Computed values

We ran ωB97X-D3(BJ) on the transition state of the gas-phase protolysis Al(CH3CH(CH3)O)(CH3)2 + PH3 → Al(CH3)2(PH2) + CH3CH(CH3)OH (on the singlet potential energy surface) and found that its length of the breaking Al–O bond is 1.84 Å, its Al–O Mayer BO (bond being broken) is 0.71, its length of the breaking H–P bond is 1.72 Å, its H–P Mayer BO (bond being broken) is 0.50, its r(Al–P) for the bond being formed is 2.65 Å and its forming-bond Al-P Mayer BO is 0.50.